With r²SCAN, we obtain for TiMo2Si3 [No. 38] (ε_[010] = -0.75%, uniaxial) a N(E) within ~0.2 eV of EF of 0.136 states/eV per atom, a strain energy Es of 0.769 meV/atom and an applied uniaxial stress (σ > 0 for tension) of -2.394 GPa.
Calculations on Sr8BaLaZn2 [I4/mmm] with WC yield a heat of formation of 0.02 eV/atom.